DFT results

Compound  Space group  System  Method  Remark  Result
an O vacancy with added 2 H near the interface of amorphous HfO2 on amorphous SiO2  -  5.5 Å into the amorphous SiO2 from interface 1  HSE06  one site in one model; a metastable level; the passivant doesn't stay bonded at the defect; its depth differs with its charge; this method missed its lab check  ε(+4/+3) − E_VBM, a-HfO2 2.19 eV; ε(+2/+1) − E_VBM, a-HfO2 4.99 eV
α-cristobalite SiO2(101) slab bearing 4.9 single silanols (≡Si-OH) per square nanometer of surface  -  band of the bend of CH bonded to two C and Ru (mixed with the wag of CH2 bonded to two C; the 3rd highest in wavenumber of 8 such; one mode per cell) at the reacting site after the step Ru(chd)(CO)3 → Ru(chd)(CO)2* + CO (chd = 1,3-cyclohexadiene), 1.6 nm² cell  rev-vdW-DF2  such values missed their lab check in r2SCAN+rVV10; the product may have lower forms  ω_harm 1125 cm⁻¹
Ir(111), with a quarter layer of O in fcc hollows (2×2)  -  band of the bend of OH bonded to two Ir (the higher in wavenumber of 2 such; one mode per cell) at the reacting site after the step Ru(EtCp)2 → C14H17Ru* + H* (Ru(EtCp)2 dissociates at a C-H bond of an ethyl's CH3), 1.0 nm² cell  r2SCAN+rVV10  such values missed their lab check in r2SCAN+rVV10; the product may have lower forms  ω_harm 750 cm⁻¹; harmonic band position after H → D exchange 550 cm⁻¹
rutile SnO2  P4_2/mnm  Pd replacing Sn, in its lowest form at each charge  HSE06  the supercell may bias an open shell's anisotropy; a doubtful electronic state; not checked against measurements  (0/-1) charge transition level above the VBM at -1.5% hydrostatic volume change 2.938 eV; (0/-1) charge transition level above the VBM at +1.5% hydrostatic volume change 2.753 eV; Fermi level above EV at which the stable charge state changes between 0 and -1, with -2% biaxial strain in the (001) plane 2.926 eV; Fermi level above EV at which the stable charge state changes between 0 and -1, with +2% biaxial strain in the (001) plane 2.576 eV; (0/-1) charge transition level above the VBM at -1% strain under uniaxial stress along [100] 2.859 eV; (0/-1) charge transition level above the VBM at +1% strain under uniaxial stress along [100] 2.836 eV
cluster of 3 Ti atoms on the bare NiAl(110) surface  -  lowest form found, unreacted with the surface  r2SCAN+rVV10  this method missed its lab check  Eb/n relative to isolated adatoms (positive = attractive) 0.19 eV; E_detach (one atom to an isolated adatom) 0.60 eV; excess energy per atom relative to the bulk metal 0.79 eV; cluster binding energy per atom with respect to atoms in vacuum (> 0 if bound) 4.09 eV
zinc-blende GaAs  F-43m  Pt on Ga's site, charge +1, spin 1, about Cs symmetry, nucleus: As with 1 Pt at 2.43 Å and 3 Ga at 2.46 to 2.50 Å, 2.43 Å from the atom with the most spin, mean of 2 alike  DD-PBE0 on HSE06 geometries  the ground state is unsure; sensitive to the k-mesh; the isotropic part lacks core polarization  A_iso(⁷⁵As) 39.6 MHz; b(⁷⁵As) (anisotropic hf term, A∥ = a + 2b) 25.0 MHz
clean AlN(0001)-2×2 with Al adatoms  -  reaction AsH3(g) → AsH2* + H* (dissociative adsorption; AsH2 goes to the Al rest atom and H to the Al adatom) at an adatom and the nearest rest atom (bare Al and bare Al), 1.00 nm² cell  HSE06-D3(BJ)//r2SCAN+rVV10  not checked against measurements; one fragment hasn't reached its own site; other bonds change too  product energy relative to the isolated reactants -2.41 eV
isolated slab with 2 metal-atom layers built from bulk P42/nmc HfO2 in the (001) orientation  -  indexed on a 3.6 × 3.6 × 5.2 Å cell, with 2 H2O taken up on each face per 25 Å² cell  one-shot HSE06 on r2SCAN+rVV10 orbitals and geometries  not checked against measurements; it may have no barrier to the lower form; sensitive to the arrangement of H; only metastable; the k-mesh can miss a band edge  ionisation potential referenced to the higher of the two faces' vacuum levels 6.39 eV; ionization energy of the surface with the lower vacuum level 5.90 eV; EA (higher-vacuum-level surface) 1.07 eV; E_vac − E_CBM on the side where the vacuum level is lower 0.58 eV
zincblende Si0.5Ge0.5  -  B–vacancy complex (B(Ge)–v(Ge)), an ordered alloy, net spin 0 μB at charge -1 and 1 μB at charge -2, in a metastable form at charge -1  r²SCAN  the same atoms are lower as another defect; the spin is unsure; the pair isn't bound at some charges; other motions may carry the capture; such barriers missed their lab check, and real ones can be far lower  non-radiative electron-capture barrier by Marcus theory, starting from charge state -1 0.09 eV; Marcus barrier for valence-band hole capture by the -2 charge state 0.21 eV
hexagonal GaN  -  interstitial Ir atom, charge 0, spin 1/2, about Cs symmetry, nucleus: N with 4 Ga at 1.91 to 2.06 Å and 1 Ir at 2.44 Å, 2.44 Å from the atom with the most spin  r2SCAN on HSE06 geometries  in a test radical the isotropic part was over 25% off the all-electron value  isotropic part of the nitrogen-14 hyperfine tensor 4.33 MHz; dipolar hyperfine coupling T of ¹⁴N (A∥ = A_iso + 2T) 2.75 MHz
periclase (MgO)  -  Fe diffusing interstitially, path: the lowest for long-range travel, charge +2  r²SCAN  a rival form or path lies close; the supercell may bias an open shell's anisotropy; not checked against measurements  diffusion barrier at -1.5% volume change under isotropic (hydrostatic) strain 0.286 eV; diffusion barrier at +1.5% volume change under isotropic (hydrostatic) strain 0.261 eV; migration energy at -2% biaxial strain in the (001) plane for the most favorable orientation 0.315 eV; lowest migration barrier over all orientations with uniaxial stress along [110] giving -1% strain 0.288 eV; lowest migration barrier over all orientations with uniaxial stress along [110] giving +1% strain 0.325 eV
loss of one H atom from adsorbed CH3CH2I to the Mo(110) surface, leaving CH3CHI* and H*, at a CH2CHCHCH2 precoverage of 1.8 per nm²  -  1.12 nm² cell  r2SCAN+rVV10//rev-vdW-DF2  the same calculation in rev-vdW-DF2 missed its lab check on clean surfaces' barriers; the layer has a lower arrangement that the search missed; any barrier to entering the layer is left out; only an estimate, as no saddle converged; a reactant or product has no intact minimum; further bonds break past the saddle  Ea,app (from the gas-phase reactant) -1.18 eV
the gas-phase protolysis ReCl5 + N2H4 → Re(NH2NH)Cl4 + HCl  -  -  ωB97X-D3(BJ)  -  internuclear separation of the reacting Re–Cl bond in the first reactant 2.29 Å; Re-Cl Mayer BO (reacting bond, reactant 1) 1.04; Hirshfeld stockholder charge of the first reactant's rhenium atom 0.46 e; length of the reacting H–N bond in the second reactant 1.02 Å; Mayer bond order of the reacting H-N bond in the second reactant 0.99
amorphous Ga-Zn oxide (Ga:Zn = 1:5)  -  Zn atom (bonded to 4 O at 1.95 to 2.08 Å), defect-free, quenched sample 6  r2SCAN with semicore states  such values missed their lab check; a learned potential made the glass  ⁶⁷Zn C_Q -11.4 MHz
β-Ga2O3  C2/m  Be on Ga's site next to Si on Ga's site, charge +1, spin 1/2, on the Ga site with 4 O at a mean 1.84 Å and the Ga site with 4 O at a mean 1.84 Å, about Cs symmetry, nucleus: O with 1 Be at 1.60 Å and 2 Ga at 1.83 to 1.93 Å, 2.7 Å from the atom with the most spin, mean of 2 alike  HSE06  -  smallest-magnitude principal value of the ¹⁷O hyperfine tensor 0.79 MHz; principal component of A(¹⁷O) with the second-largest magnitude 0.92 MHz; ¹⁷O HFC principal value Aii (greatest in magnitude) -11.3 MHz; core-polarization contribution to the ¹⁷O isotropic hyperfine coupling constant 3.15 MHz
amorphous indium-gallium oxide (2:1 In:Ga)  -  O atom (of those within 4 Å) whose 1s level changes most at an O vacancy (charge +2)  r2SCAN with a full core hole  such values missed their lab check; a learned potential made the glass; some sites aren't minima in HSE06; some sites include a lasting rearrangement of the glass  photon energy at which the O K-edge absorption cross-section rises to 0.25 Mb (mean of the 5 sites where the absorber is bonded to 3 In, 1 eV broadening, calibrated on the experimental ZnO peak) 531.30 eV; mean O K-edge leading-edge position at 0.25 Mb for the 6 sites with 3 In and 1 Ga in the first coordination shell (1 eV broadening, calibrated to the experimental ZnO peak position) 531.60 eV; mean O K-edge leading-edge position at 0.25 Mb for the 4 sites with 1 In and 2 Ga in the first coordination shell (1 eV broadening, calibrated to the experimental ZnO peak position) 532.31 eV; site-averaged O K-edge XANES centroid (35 sites, range 528–548 eV, broadening 1 eV, aligned to the experimental ZnO peak) 538.49 eV; center of gravity of the O K-edge absorption spectrum between 528 and 548 eV (broadened by 1 eV, calibrated against the measured peak of ZnO, lowest of 35 sites) 537.92 eV; O K-edge XANES centroid energy (max. of 35 sites, range 528–548 eV, broadening 1 eV, calibrated to the expt. ZnO peak) 538.96 eV
substitutional carbon defect (C_Si) near the SiO2-on-SiC interface (4H polytype, (11-20) plane)  -  0.6 Å into the amorphous SiO2 from interface 2, at a site bonded to 1 C + 3 O, Fermi level at the VBM of 4H-SiC, against graphite and Si  HISS  one site in one model; not checked against measurements  ΔHf (q = +2) 4.50 eV; ΔHf (q = +1) 5.21 eV; ΔHf (q = 0) 5.89 eV
a-Si:H with C_H = 10 at.% (simulation cell: H12Si108)  -  reaction Si-H + HCl → Si-Cl + H2 of one molecule with one Si-H bond, at one 1.5 Å bond picked for a low product, with the attacked Si bonded to 1 H and 3 Si, and the leaving H to 1 Si  PBE0-D3(BJ) on r2SCAN+rVV10 geometries  barely checked against measurements; a learned potential made the glass; probably about 0.2 eV too low, to judge by coupled cluster on molecules  Ea (from the molecule's lowest state next to the bond) 0.94 eV
2 F at a regular Si–Si bond near the interface of SiO2 on Si0.75Ge0.25(001) held at the Si lattice constant by strain  -  1.5 Å into the Si0.75Ge0.25 from interface 1  r²SCAN  one site in one model; includes a wider rearrangement of the stack; its depth differs with its charge; not checked against measurements  defect passivation energy with a reservoir of F2 molecules and a mid-gap Fermi level in Si0.75Ge0.25 (negative for an exothermic reaction) -7.68 eV; passivation reaction energy (negative if exothermic) from 2 HF, releasing H2 (Fermi level at mid-gap of Si0.75Ge0.25) -2.05 eV
amorphous indium-gallium oxide (1:2 In:Ga)  -  O atom (bonded to 1 In and 2 Ga; to 2 In and 1 Ga without the defect; 3.91 Å from the defect) at interstitial H (charge -1; as a hydroxyl; nearest metals Ga at 2.3 Å, In at 2.5 Å, In at 2.5 Å, In at 2.8 Å and Ga at 3.1 Å)  HSE06 on r2SCAN geometries  such values missed their lab check; a learned potential made the glass; metals trap two of the electrons, and in HSE06 such forms are almost never as stable as charge +1; includes a lasting rearrangement of the glass  C_Q(¹⁷O) 4.21 MHz
4H-SiC  -  S replacing C paired with vanadium replacing Si, 4H polytype, charge +2, spin 1/2, on the quasi-cubic site of C and the quasi-cubic site of Si, about Cs symmetry, nucleus: V with 4 C at 1.88 to 2.33 Å, 1 S at 2.38 Å and 1 Si at 2.61 Å, part of the defect and with the most spin  r2SCAN on HSE06 geometries  not checked against measurements  ⁵¹V quadrupolar coupling constant 6.38 MHz
amorphous indium-zinc oxide (1:2 In:Zn)  -  H atom (neighbours Zn at 1.67 Å (which has 3 O), Zn at 1.83 Å (3 O); nearest O at 2.87 and 3.06 Å) at an O vacancy holding one H (charge +1; as H on metal; the missing O was bonded to 4 Zn; nearest metals Zn at 1.9 Å, Zn at 1.9 Å, Zn at 2.4 Å, Zn at 3.1 Å and Zn at 3.2 Å)  r²SCAN  such values missed their lab check, which had only other elements; a learned potential made the glass  ²H NMR quadrupolar coupling parameter C_Q 0.055 MHz; electric field gradient asymmetry parameter 0.35
the reaction Ru(CH3C(O)CHC(CH2)O)(acac)2* → Ru(acac)2* + CH3C(O)CHC(CH2)O* on Ru(10-11)  -  acac: acetylacetonate  harmonic transition-state theory on rev-vdW-DF2  this method missed its lab check on barriers; close to its periodic image, so may depend on the cell's size  log10 k_fwd (s⁻¹) at 200 °C 2.3; log10 k_fwd (s⁻¹) at 300 °C 4.3; log10 k_fwd (s⁻¹) at 400 °C 5.7
heavily doped ZnSe (F-43m) with 1.56% substitution of Se by As ([As] = 3.4×10²⁰ cm⁻³)  -  periodic array of neutral dopants, at the undoped r2SCAN lattice, no spin-orbit coupling  r²SCAN  not checked against measurements; its carriers are neither clearly free nor bound  change in CBM energy due to doping, with the host atom cores as reference 0.036 eV; unfolded spectral weight of the conduction band minimum 100 %; As share of the CB edge 0.6 %
amorphous indium-gallium oxide (1:1 In:Ga)  -  O atom (bonded to 2 In and 1 Ga; 2.87 Å from the defect) at an O vacancy with one H 4.3 Å away (charge -1; as H on metal; the missing O was bonded to 1 In and 2 Ga; the metals nearest to the vacant site are Ga at 1.6 Å, Ga at 1.7 Å, In at 1.8 Å, Ga at 2.7 Å and Ga at 4.2 Å)  HSE06 on r2SCAN geometries  such values missed their lab check; a learned potential made the glass; metals trap two of the electrons, and in HSE06 such forms are almost never as stable as charge +1  C_Q(¹⁷O) 4.45 MHz
TaI5* dissociation to TaI4* + I* on the (10-12) face of Si-terminated TaSi2 carrying 3.9 N(CH3)2 per nm²  -  1.53 nm² cell  rev-vdW-DF2  this method missed its lab check on clean surfaces' barriers; an adsorbed state may be short-lived; it may split as it lands; the surface itself rearranges  activation energy from the adsorbed reactant 0.47 eV
the aqueous cleavage of the Si-Si bond of SiF3-SiH3 (a cluster model of silicon) by NH2O⁻  -  3 further explicit waters, etchant at 1 mol/L, associative path  r2SCAN-D4/SMD//B3LYP-D4  this method missed its lab check  TS4 Gibbs free energy w.r.t. reactants at infinite separation (Si–O bond making, 25 °C) -44.0 kJ/mol; Gibbs free energy of the fourth intermediate (adduct) relative to the separated reactants at 25 °C -58.5 kJ/mol; Gibbs energy of the fifth transition state relative to the separated reactants (Si-Si breaks, 25 °C) -35.8 kJ/mol; Gibbs energy of the fifth intermediate relative to the separated reactants (with the bond broken and a new group on the center, 25 °C) -58.0 kJ/mol; Gibbs free energy of TS6 relative to the free reactants at 25 °C (H transfer) -63.0 kJ/mol; Gibbs free energy of the product complex relative to the separated reactants at 25 °C -167.5 kJ/mol
cubic ZnSe  -  As replacing Se, in its lowest form at each charge  DD-r2SCAN  not checked against measurements  Ω_rel at q = 0 1.8 Å³; strain derivative of the formation energy in charge state 0 under tensile biaxial strain in the (001) plane -6 meV/%; strain sensitivity of the defect formation energy under [110] uniaxial tensile stress, signed minimum over orientations (q = 0) -17 meV/%; strain sensitivity of the defect formation energy under [110] uniaxial tensile stress, signed maximum over orientations (q = 0) 11 meV/%
ordered Sc0.125Al0.875N  Cm  Au replacing Sc, an ordered alloy  DD-RSH-CAM  spin-orbit coupling matters here, and is left out; less sure for a partly filled d or f shell  (1+/0) donor level above the valence band 2.02 eV; donor ionization energy (1+/0) 3.99 eV; acceptor ionization energy (0/1−) 2.76 eV; (0/1−) acceptor level below the conduction band 3.25 eV; (1−/2−) double acceptor level above the valence band 3.34 eV; (1−/2−) double acceptor level below the conduction band 2.67 eV
amorphous In-Ga-Zn oxide (In:Ga:Zn = 5:1:6)  -  O atom (bonded to 1 In and 3 Zn; 2.89 Å from the defect) at an O vacancy holding one H (charge +1; as H on metal; the missing O was bonded to 2 In and 2 Zn; nearest metals Zn at 1.7 Å, In at 2.0 Å, In at 2.6 Å, Zn at 2.8 Å and Zn at 3.0 Å)  HSE06 on r2SCAN geometries  such values missed their lab check; a learned potential made the glass  C_Q(¹⁷O) 2.87 MHz
single adatom of Ni at a step of type A (square microfacet) on Ag(111)  -  -  PBEsol  functionals disagree on its spin  total-energy difference, adatom at the base of the step minus adatom on the terrace -0.851 eV
bare Al(111) surface  -  ordered monolayer of the thiol C11H24OS (R-SH → RS* + ½ H2, R = 11-hydroxyundecyl), 4.84 molecules per nm², 1 per cell  r2SCAN+rVV10 on rev-vdW-DF2 geometries  this kind of calculation missed its lab check; such changes were mostly too negative; a thicker slab binds a little more weakly  work function change upon coating -0.82 eV